Relaxed structures from a DFT study of Al(EtCp)(CH3)2 adsorbed on Al-terminated NiAl(100)

They can include metastable forms and reference structures, such as a clean host or a free molecule. Learned potentials proposed many of the starting structures, and made any amorphous part.

A slab (Al73C9H15Ni54), relaxed in rev-vdW-DF2 with the first 72 atoms held:
151
Lattice="12.2214 0 0 0 12.2214 0 0 0 27.5" pbc="T T F"
Al 2.037 0 6
Al 6.111 0 6
Al 10.184 0 6
Al 0 2.037 6
Al 4.074 2.037 6
Al 8.148 2.037 6
Al 2.037 4.074 6
Al 6.111 4.074 6
Al 10.184 4.074 6
Al 0 6.111 6
Al 4.074 6.111 6
Al 8.148 6.111 6
Al 2.037 8.148 6
Al 6.111 8.148 6
Al 10.184 8.148 6
Al 0 10.184 6
Al 4.074 10.184 6
Al 8.148 10.184 6
Ni 0 0 7.44
Ni 4.074 0 7.44
Ni 8.148 0 7.44
Ni 2.037 2.037 7.44
Ni 6.111 2.037 7.44
Ni 10.184 2.037 7.44
Ni 0 4.074 7.44
Ni 4.074 4.074 7.44
Ni 8.148 4.074 7.44
Ni 2.037 6.111 7.44
Ni 6.111 6.111 7.44
Ni 10.184 6.111 7.44
Ni 0 8.148 7.44
Ni 4.074 8.148 7.44
Ni 8.148 8.148 7.44
Ni 2.037 10.184 7.44
Ni 6.111 10.184 7.44
Ni 10.184 10.184 7.44
Al 2.037 0 8.881
Al 6.111 0 8.881
Al 10.184 0 8.881
Al 0 2.037 8.881
Al 4.074 2.037 8.881
Al 8.148 2.037 8.881
Al 2.037 4.074 8.881
Al 6.111 4.074 8.881
Al 10.184 4.074 8.881
Al 0 6.111 8.881
Al 4.074 6.111 8.881
Al 8.148 6.111 8.881
Al 2.037 8.148 8.881
Al 6.111 8.148 8.881
Al 10.184 8.148 8.881
Al 0 10.184 8.881
Al 4.074 10.184 8.881
Al 8.148 10.184 8.881
Ni 0 0 10.321
Ni 4.074 0 10.321
Ni 8.148 0 10.321
Ni 2.037 2.037 10.321
Ni 6.111 2.037 10.321
Ni 10.184 2.037 10.321
Ni 0 4.074 10.321
Ni 4.074 4.074 10.321
Ni 8.148 4.074 10.321
Ni 2.037 6.111 10.321
Ni 6.111 6.111 10.321
Ni 10.184 6.111 10.321
Ni 0 8.148 10.321
Ni 4.074 8.148 10.321
Ni 8.148 8.148 10.321
Ni 2.037 10.184 10.321
Ni 6.111 10.184 10.321
Ni 10.184 10.184 10.321
Al 2.041 0.008 11.782
Al 6.106 0.002 11.777
Al 0.006 2.04 11.784
Al 4.072 2.032 11.779
Al 8.148 2.042 11.778
Al 2.024 4.076 11.784
Al 6.127 4.084 11.784
Al 10.185 4.07 11.793
Al 0.002 6.102 11.778
Al 4.077 6.133 11.792
Al 8.132 6.103 11.787
Al 2.042 8.145 11.776
Al 6.104 8.138 11.788
Al 10.182 8.146 11.751
Al 0 10.182 11.756
Al 4.075 10.184 11.79
Al 8.15 10.179 11.752
Al 10.186 12.219 11.754
Ni 6.08 2.059 13.229
Ni 4.078 4.091 13.152
Ni 10.178 6.127 13.231
Ni 8.178 8.172 13.194
Ni 12.18 8.17 13.201
Ni 2.022 10.193 13.247
Ni 6.138 10.191 13.245
Ni 10.184 10.177 13.247
Ni 8.179 12.18 13.189
Ni 12.19 12.186 13.198
Ni 4.073 0.022 13.3
Ni 10.191 2.012 13.254
Ni 2.075 2.081 13.269
Ni 0.013 4.062 13.32
Ni 8.141 4.07 13.32
Ni 2.058 6.079 13.254
Ni 6.06 6.08 13.324
Ni 4.077 8.142 13.332
Al 1.995 0.016 14.609
Al 6.155 0.021 14.609
Al 0.018 1.986 14.614
Al 8.133 1.981 14.593
Al 10.185 4.073 14.634
Al 0 6.141 14.599
Al 8.144 6.151 14.617
Al 1.986 8.137 14.57
Al 6.16 8.15 14.612
Al 10.179 8.143 14.63
Al 4.081 10.206 14.618
Al 8.155 10.18 14.629
Al 12.217 10.181 14.626
Al 10.184 12.209 14.625
Al 4.077 2.041 14.719
Al 2.046 4.079 14.744
Al 6.104 4.054 14.706
Al 4.04 6.106 14.778
C 4.11 2.986 16.515
C 3.014 4.099 16.54
C 5.459 3.747 16.629
C 3.753 5.454 16.746
H 6.258 3.142 17.111
H 5.897 5.872 17.137
H 1.994 6.677 17.108
H 3.99 8.281 17.13
H 3.956 2.274 17.345
C 5.122 5.095 17.298
H 2.303 3.92 17.369
C 2.948 6.421 17.614
C 3.679 7.699 18.014
H 2.646 5.877 18.535
H 4.591 7.472 18.59
H 3.042 8.349 18.633
H 7.968 4.762 18.938
Al 5.418 4.313 19.102
H 3.058 3.373 19.687
C 7.278 4.439 19.734
H 4.331 2.181 20.03
C 4.08 3.255 20.077
H 7.649 3.481 20.133
H 7.367 5.173 20.553
H 4.067 3.524 21.146

A slab (Al73C9H15Ni54), relaxed in rev-vdW-DF2 with the first 72 atoms held:
151
Lattice="12.2214 0 0 0 12.2214 0 0 0 27.5" pbc="T T F"
Al 2.037 0 6
Al 6.111 0 6
Al 10.184 0 6
Al 0 2.037 6
Al 4.074 2.037 6
Al 8.148 2.037 6
Al 2.037 4.074 6
Al 6.111 4.074 6
Al 10.184 4.074 6
Al 0 6.111 6
Al 4.074 6.111 6
Al 8.148 6.111 6
Al 2.037 8.148 6
Al 6.111 8.148 6
Al 10.184 8.148 6
Al 0 10.184 6
Al 4.074 10.184 6
Al 8.148 10.184 6
Ni 0 0 7.44
Ni 4.074 0 7.44
Ni 8.148 0 7.44
Ni 2.037 2.037 7.44
Ni 6.111 2.037 7.44
Ni 10.184 2.037 7.44
Ni 0 4.074 7.44
Ni 4.074 4.074 7.44
Ni 8.148 4.074 7.44
Ni 2.037 6.111 7.44
Ni 6.111 6.111 7.44
Ni 10.184 6.111 7.44
Ni 0 8.148 7.44
Ni 4.074 8.148 7.44
Ni 8.148 8.148 7.44
Ni 2.037 10.184 7.44
Ni 6.111 10.184 7.44
Ni 10.184 10.184 7.44
Al 2.037 0 8.881
Al 6.111 0 8.881
Al 10.184 0 8.881
Al 0 2.037 8.881
Al 4.074 2.037 8.881
Al 8.148 2.037 8.881
Al 2.037 4.074 8.881
Al 6.111 4.074 8.881
Al 10.184 4.074 8.881
Al 0 6.111 8.881
Al 4.074 6.111 8.881
Al 8.148 6.111 8.881
Al 2.037 8.148 8.881
Al 6.111 8.148 8.881
Al 10.184 8.148 8.881
Al 0 10.184 8.881
Al 4.074 10.184 8.881
Al 8.148 10.184 8.881
Ni 0 0 10.321
Ni 4.074 0 10.321
Ni 8.148 0 10.321
Ni 2.037 2.037 10.321
Ni 6.111 2.037 10.321
Ni 10.184 2.037 10.321
Ni 0 4.074 10.321
Ni 4.074 4.074 10.321
Ni 8.148 4.074 10.321
Ni 2.037 6.111 10.321
Ni 6.111 6.111 10.321
Ni 10.184 6.111 10.321
Ni 0 8.148 10.321
Ni 4.074 8.148 10.321
Ni 8.148 8.148 10.321
Ni 2.037 10.184 10.321
Ni 6.111 10.184 10.321
Ni 10.184 10.184 10.321
Al 6.107 8.152 11.732
Al 4.078 10.182 11.732
Al 2.015 0.009 11.767
Al 6.141 0.013 11.769
Al 10.174 0.027 11.838
Al 4.077 2.044 11.766
Al 8.174 2.027 11.839
Al 12.177 2.012 11.826
Al 10.16 4.03 11.825
Al 2.043 4.076 11.761
Al 6.112 4.072 11.782
Al 0.003 6.115 11.76
Al 4.069 6.112 11.762
Al 8.155 6.088 11.766
Al 2.038 8.143 11.762
Al 10.192 8.15 11.763
Al -0.001 10.187 11.781
Al 8.159 10.216 11.767
Ni 0.012 4.084 13.123
Ni 8.125 8.159 13.136
Ni 4.086 12.2 13.14
Ni 2.037 2.075 13.225
Ni 4.035 4.082 13.248
Ni 2.024 6.098 13.233
Ni 10.221 6.114 13.22
Ni 6.108 6.159 13.194
Ni 0.009 8.109 13.244
Ni 4.1 8.174 13.2
Ni 2.086 10.183 13.194
Ni 6.106 10.18 13.163
Ni 6.084 2.03 13.267
Ni 8.133 4.063 13.342
Ni 10.178 10.157 13.259
Ni 12.212 12.208 13.343
Ni 8.15 0.004 13.391
Ni 10.119 1.97 13.694
Al 2.088 -0.001 14.582
Al 4.058 2.001 14.616
Al 6.036 4.152 14.594
Al 4.069 6.158 14.594
Al 8.147 6.163 14.579
Al 2.083 8.143 14.593
Al 10.148 8.134 14.614
Al 6.117 8.164 14.604
Al 0.078 10.109 14.591
Al 8.087 10.114 14.606
Al 4.091 10.191 14.605
Al 6.043 12.161 14.612
Al 0.106 2.087 14.706
Al 7.965 2.064 14.748
Al 2.053 4.108 14.712
Al 10.232 4.178 14.694
Al 0.032 6.129 14.707
Al 10.209 12.037 14.738
Al 10.002 1.845 16.375
C 1.107 4.086 16.515
C 0.003 5.187 16.508
C 0.341 2.735 16.648
C 10.874 4.415 16.63
H 10.225 10.933 16.698
H 6.886 2.09 16.753
C 7.969 2.21 16.947
C 10.325 12.013 16.924
H 0.928 1.978 17.196
H 10.116 4.997 17.185
C 11.208 3.07 17.322
H 8.094 3.231 17.342
H 1.812 4.244 17.349
H 0.149 5.891 17.346
H 11.329 12.132 17.36
H 9.568 12.146 17.718
H 8.132 1.488 17.769
C 11.285 3.224 18.847
H 12.068 3.97 19.085
H 10.335 3.662 19.206
H 0.272 1.452 19.282
H 10.748 1.212 19.518
C 11.568 1.94 19.626
H 11.685 2.144 20.7

A slab (Al73C9H15Ni54), relaxed in rev-vdW-DF2 with the first 72 atoms held:
151
Lattice="12.2214 0 0 0 12.2214 0 0 0 27.5" pbc="T T F"
Al 2.037 0 6
Al 6.111 0 6
Al 10.184 0 6
Al 0 2.037 6
Al 4.074 2.037 6
Al 8.148 2.037 6
Al 2.037 4.074 6
Al 6.111 4.074 6
Al 10.184 4.074 6
Al 0 6.111 6
Al 4.074 6.111 6
Al 8.148 6.111 6
Al 2.037 8.148 6
Al 6.111 8.148 6
Al 10.184 8.148 6
Al 0 10.184 6
Al 4.074 10.184 6
Al 8.148 10.184 6
Ni 0 0 7.44
Ni 4.074 0 7.44
Ni 8.148 0 7.44
Ni 2.037 2.037 7.44
Ni 6.111 2.037 7.44
Ni 10.184 2.037 7.44
Ni 0 4.074 7.44
Ni 4.074 4.074 7.44
Ni 8.148 4.074 7.44
Ni 2.037 6.111 7.44
Ni 6.111 6.111 7.44
Ni 10.184 6.111 7.44
Ni 0 8.148 7.44
Ni 4.074 8.148 7.44
Ni 8.148 8.148 7.44
Ni 2.037 10.184 7.44
Ni 6.111 10.184 7.44
Ni 10.184 10.184 7.44
Al 2.037 0 8.881
Al 6.111 0 8.881
Al 10.184 0 8.881
Al 0 2.037 8.881
Al 4.074 2.037 8.881
Al 8.148 2.037 8.881
Al 2.037 4.074 8.881
Al 6.111 4.074 8.881
Al 10.184 4.074 8.881
Al 0 6.111 8.881
Al 4.074 6.111 8.881
Al 8.148 6.111 8.881
Al 2.037 8.148 8.881
Al 6.111 8.148 8.881
Al 10.184 8.148 8.881
Al 0 10.184 8.881
Al 4.074 10.184 8.881
Al 8.148 10.184 8.881
Ni 0 0 10.321
Ni 4.074 0 10.321
Ni 8.148 0 10.321
Ni 2.037 2.037 10.321
Ni 6.111 2.037 10.321
Ni 10.184 2.037 10.321
Ni 0 4.074 10.321
Ni 4.074 4.074 10.321
Ni 8.148 4.074 10.321
Ni 2.037 6.111 10.321
Ni 6.111 6.111 10.321
Ni 10.184 6.111 10.321
Ni 0 8.148 10.321
Ni 4.074 8.148 10.321
Ni 8.148 8.148 10.321
Ni 2.037 10.184 10.321
Ni 6.111 10.184 10.321
Ni 10.184 10.184 10.321
Al 10.171 8.142 11.75
Al 2.036 0.002 11.795
Al 10.19 0.006 11.769
Al 4.078 2.035 11.796
Al 8.177 2.039 11.782
Al 0.002 2.05 11.797
Al 2.034 4.082 11.788
Al 6.119 4.078 11.767
Al 10.21 4.058 11.795
Al 0.012 6.091 11.785
Al 4.066 6.112 11.765
Al 8.143 6.107 11.754
Al 2.028 8.143 11.789
Al 6.113 8.151 11.758
Al 4.059 10.197 11.773
Al 8.128 10.175 11.751
Al 12.219 10.196 11.767
Al 6.098 12.219 11.769
Ni 0.021 0.042 13.247
Ni 6.164 2.042 13.213
Ni 4.059 4.094 13.217
Ni 6.146 6.134 13.216
Ni 10.147 6.123 13.171
Ni 4.083 8.157 13.169
Ni 12.191 8.158 13.201
Ni 10.12 10.146 13.177
Ni 6.109 10.174 13.227
Ni 8.131 12.187 13.212
Ni 2.028 2.049 13.254
Ni 10.245 2.02 13.33
Ni 8.164 4.086 13.261
Ni 8.122 8.142 13.266
Ni 2.009 10.205 13.31
Ni 4.041 12.216 13.288
Ni 0.089 4.049 13.365
Ni 2.037 6.064 13.353
Al 6.108 0.001 14.61
Al 4.146 2.035 14.64
Al 8.173 2.017 14.624
Al 6.098 4.078 14.594
Al 10.209 4.109 14.621
Al 8.159 6.107 14.629
Al 12.155 6.149 14.587
Al 4.131 6.153 14.576
Al 2.033 8.149 14.624
Al 10.171 8.139 14.616
Al 6.079 8.153 14.633
Al 4.08 10.151 14.613
Al 8.125 10.179 14.625
Al 12.152 10.185 14.57
Al 10.169 12.151 14.572
Al 2.057 0.021 14.748
Al 0.017 2.046 14.802
Al 2.146 4.018 14.798
H 11.436 0.6 16.567
C 1.431 0.307 16.655
C 0.158 1.198 16.696
H 1.042 4.851 16.747
C 2.048 4.396 16.841
H 1.139 11.506 16.994
Al 3.482 2.545 17.078
H 2.726 5.198 17.167
H 4.144 11.939 17.605
C 2.339 0.92 17.735
H 1.845 3.735 17.711
C 0.194 1.837 18.02
H 5.041 4.342 18.116
H 2.394 10.261 18.199
H 11.591 2.418 18.436
C 4.651 3.365 18.444
C 3.385 12.212 18.365
C 1.398 1.629 18.626
H 5.523 2.721 18.644
C 2.812 10.924 18.971
H 3.928 0.543 19.152
H 4.126 3.523 19.401
H 3.599 10.363 19.496
H 1.679 2.018 19.61
H 2.011 11.15 19.692

A slab (Al73C9H15Ni54), relaxed in rev-vdW-DF2 with the first 72 atoms held:
151
Lattice="12.2214 0 0 0 12.2214 0 0 0 27.5" pbc="T T F"
Al 2.037 0 6
Al 6.111 0 6
Al 10.184 0 6
Al 0 2.037 6
Al 4.074 2.037 6
Al 8.148 2.037 6
Al 2.037 4.074 6
Al 6.111 4.074 6
Al 10.184 4.074 6
Al 0 6.111 6
Al 4.074 6.111 6
Al 8.148 6.111 6
Al 2.037 8.148 6
Al 6.111 8.148 6
Al 10.184 8.148 6
Al 0 10.184 6
Al 4.074 10.184 6
Al 8.148 10.184 6
Ni 0 0 7.44
Ni 4.074 0 7.44
Ni 8.148 0 7.44
Ni 2.037 2.037 7.44
Ni 6.111 2.037 7.44
Ni 10.184 2.037 7.44
Ni 0 4.074 7.44
Ni 4.074 4.074 7.44
Ni 8.148 4.074 7.44
Ni 2.037 6.111 7.44
Ni 6.111 6.111 7.44
Ni 10.184 6.111 7.44
Ni 0 8.148 7.44
Ni 4.074 8.148 7.44
Ni 8.148 8.148 7.44
Ni 2.037 10.184 7.44
Ni 6.111 10.184 7.44
Ni 10.184 10.184 7.44
Al 2.037 0 8.881
Al 6.111 0 8.881
Al 10.184 0 8.881
Al 0 2.037 8.881
Al 4.074 2.037 8.881
Al 8.148 2.037 8.881
Al 2.037 4.074 8.881
Al 6.111 4.074 8.881
Al 10.184 4.074 8.881
Al 0 6.111 8.881
Al 4.074 6.111 8.881
Al 8.148 6.111 8.881
Al 2.037 8.148 8.881
Al 6.111 8.148 8.881
Al 10.184 8.148 8.881
Al 0 10.184 8.881
Al 4.074 10.184 8.881
Al 8.148 10.184 8.881
Ni 0 0 10.321
Ni 4.074 0 10.321
Ni 8.148 0 10.321
Ni 2.037 2.037 10.321
Ni 6.111 2.037 10.321
Ni 10.184 2.037 10.321
Ni 0 4.074 10.321
Ni 4.074 4.074 10.321
Ni 8.148 4.074 10.321
Ni 2.037 6.111 10.321
Ni 6.111 6.111 10.321
Ni 10.184 6.111 10.321
Ni 0 8.148 10.321
Ni 4.074 8.148 10.321
Ni 8.148 8.148 10.321
Ni 2.037 10.184 10.321
Ni 6.111 10.184 10.321
Ni 10.184 10.184 10.321
Al 4.064 2.028 11.742
Al 2.043 12.214 11.74
Al 10.182 0.022 11.759
Al 8.15 2.03 11.755
Al 0.003 2.058 11.762
Al 2.023 4.081 11.776
Al 6.107 4.091 11.77
Al 10.188 4.082 11.757
Al 0.004 6.124 11.765
Al 4.073 6.105 11.794
Al 8.128 6.152 11.824
Al 2.06 8.138 11.772
Al 6.146 8.144 11.834
Al 10.163 8.166 11.791
Al 4.098 10.163 11.785
Al 8.132 10.15 11.824
Al 12.212 10.179 11.77
Al 6.113 12.178 11.771
Ni 6.095 2.006 13.128
Ni 0.038 0.019 13.169
Ni 2.045 2.012 13.203
Ni 10.189 2.088 13.215
Ni 4.045 4.032 13.212
Ni 8.165 4.048 13.212
Ni 10.177 6.093 13.19
Ni 2.036 10.189 13.207
Ni 10.161 10.283 13.247
Ni 4.05 12.202 13.185
Ni 8.145 0.02 13.26
Ni 12.201 4.114 13.274
Ni 1.995 6.105 13.302
Ni 4.087 8.131 13.259
Ni 0.099 8.157 13.267
Ni 6.107 6.101 13.354
Ni 6.126 10.138 13.403
Ni 8.082 8.172 13.688
Al 10.297 8.192 14.499
Al 6.051 0.048 14.597
Al 10.265 0.115 14.595
Al 0.037 2.039 14.608
Al 4.075 2.007 14.6
Al 8.1 2.035 14.612
Al 2.018 4.027 14.633
Al 6.091 3.986 14.588
Al 4.027 6.026 14.634
Al 12.148 6.139 14.647
Al 4.032 10.216 14.644
Al 12.215 10.235 14.619
Al 2.035 12.218 14.612
Al 10.195 4.026 14.679
Al 8.184 5.945 14.698
Al 2.092 8.171 14.653
Al 8.191 10.367 14.719
Al 5.969 8.091 14.763
Al 8.185 8.273 16.27
C 10.029 4.723 16.584
C 8.782 5.673 16.667
H 5.188 8.171 16.831
H 8.896 11.227 16.831
C 11.177 5.622 16.939
C 8.222 10.356 16.91
C 6.249 7.918 17.033
H 12.181 5.231 17.141
H 7.954 5.195 17.213
H 7.237 10.716 17.241
H 9.974 3.875 17.295
H 11.647 8.777 17.281
H 6.252 6.866 17.354
C 10.761 6.852 17.408
C 9.283 6.971 17.363
H 1.38 7.183 17.471
H 8.679 9.809 17.764
H 6.458 8.562 17.907
C 11.616 7.925 17.997
H 8.916 7.123 18.404
C 0.819 7.518 18.36
H 1.367 8.369 18.787
H 11.09 8.328 18.883
H 0.828 6.697 19.092

A slab (Al73C9H15Ni54), relaxed in rev-vdW-DF2 with the first 72 atoms held:
151
Lattice="12.2214 0 0 0 12.2214 0 0 0 27.5" pbc="T T F"
Al 2.037 0 6
Al 6.111 0 6
Al 10.184 0 6
Al 0 2.037 6
Al 4.074 2.037 6
Al 8.148 2.037 6
Al 2.037 4.074 6
Al 6.111 4.074 6
Al 10.184 4.074 6
Al 0 6.111 6
Al 4.074 6.111 6
Al 8.148 6.111 6
Al 2.037 8.148 6
Al 6.111 8.148 6
Al 10.184 8.148 6
Al 0 10.184 6
Al 4.074 10.184 6
Al 8.148 10.184 6
Ni 0 0 7.44
Ni 4.074 0 7.44
Ni 8.148 0 7.44
Ni 2.037 2.037 7.44
Ni 6.111 2.037 7.44
Ni 10.184 2.037 7.44
Ni 0 4.074 7.44
Ni 4.074 4.074 7.44
Ni 8.148 4.074 7.44
Ni 2.037 6.111 7.44
Ni 6.111 6.111 7.44
Ni 10.184 6.111 7.44
Ni 0 8.148 7.44
Ni 4.074 8.148 7.44
Ni 8.148 8.148 7.44
Ni 2.037 10.184 7.44
Ni 6.111 10.184 7.44
Ni 10.184 10.184 7.44
Al 2.037 0 8.881
Al 6.111 0 8.881
Al 10.184 0 8.881
Al 0 2.037 8.881
Al 4.074 2.037 8.881
Al 8.148 2.037 8.881
Al 2.037 4.074 8.881
Al 6.111 4.074 8.881
Al 10.184 4.074 8.881
Al 0 6.111 8.881
Al 4.074 6.111 8.881
Al 8.148 6.111 8.881
Al 2.037 8.148 8.881
Al 6.111 8.148 8.881
Al 10.184 8.148 8.881
Al 0 10.184 8.881
Al 4.074 10.184 8.881
Al 8.148 10.184 8.881
Ni 0 0 10.321
Ni 4.074 0 10.321
Ni 8.148 0 10.321
Ni 2.037 2.037 10.321
Ni 6.111 2.037 10.321
Ni 10.184 2.037 10.321
Ni 0 4.074 10.321
Ni 4.074 4.074 10.321
Ni 8.148 4.074 10.321
Ni 2.037 6.111 10.321
Ni 6.111 6.111 10.321
Ni 10.184 6.111 10.321
Ni 0 8.148 10.321
Ni 4.074 8.148 10.321
Ni 8.148 8.148 10.321
Ni 2.037 10.184 10.321
Ni 6.111 10.184 10.321
Ni 10.184 10.184 10.321
Al 10.197 0.001 11.738
Al 12.215 10.178 11.743
Al 2.049 0.02 11.766
Al 6.11 -0.001 11.785
Al 0.013 2.041 11.768
Al 4.077 2.036 11.787
Al 8.139 2.041 11.781
Al 2.038 4.075 11.803
Al 6.111 4.055 11.779
Al 10.186 4.075 11.787
Al 4.06 6.109 11.774
Al 8.165 6.108 11.781
Al 12.204 6.112 11.787
Al 2.031 8.146 11.763
Al 10.173 8.134 11.778
Al 6.114 8.154 11.769
Al 4.077 10.208 11.773
Al 8.146 10.166 11.771
Ni 6.106 6.111 13.12
Ni 10.217 1.994 13.239
Ni 4.093 4.072 13.244
Ni 8.121 4.101 13.247
Ni 2.043 6.12 13.246
Ni 4.098 8.159 13.222
Ni 12.189 8.17 13.25
Ni 1.992 10.213 13.16
Ni 10.21 10.194 13.192
Ni 8.218 12.199 13.182
Ni 12.213 12.21 13.194
Ni 4.075 0.061 13.325
Ni 2.071 2.045 13.266
Ni 6.045 2.044 13.329
Ni 0.004 4.056 13.255
Ni 10.154 6.119 13.336
Ni 8.115 8.105 13.27
Ni 6.12 10.137 13.269
Al 0.034 2.019 14.616
Al 8.148 2.029 14.579
Al 10.171 4.032 14.605
Al 0.009 6.116 14.616
Al 2.039 8.19 14.564
Al 10.155 8.187 14.621
Al 0.002 10.196 14.621
Al 4.027 10.196 14.572
Al 8.184 10.171 14.606
Al 1.996 12.202 14.598
Al 6.197 12.18 14.565
Al 10.201 12.199 14.618
Al 2.027 4.104 14.719
Al 6.106 4.096 14.686
Al 4.066 6.134 14.663
Al 6.098 8.128 14.734
Al 4.025 2.077 14.804
Al 8.105 6.1 14.754
C 7.071 6.031 16.52
C 6.25 4.703 16.618
C 4.651 6.459 16.587
C 6.022 7.197 16.563
H 4.918 0.91 16.737
C 4.188 1.735 16.853
Al 3.281 3.92 17.065
H 3.869 7.059 17.087
H 5.465 9.991 17.096
H 6.796 3.931 17.188
C 4.903 5.092 17.248
H 3.307 1.285 17.336
H 7.762 6.13 17.378
H 4.719 2.374 17.591
C 6.267 8.085 17.794
H 7.317 8.434 17.775
C 5.345 9.292 17.945
H 4.284 9 17.986
H 5.048 5.232 18.349
H 1.364 2.812 18.432
C 2.125 3.583 18.63
H 6.18 7.45 18.7
H 1.587 4.506 18.901
H 5.571 9.855 18.863
H 2.708 3.269 19.512
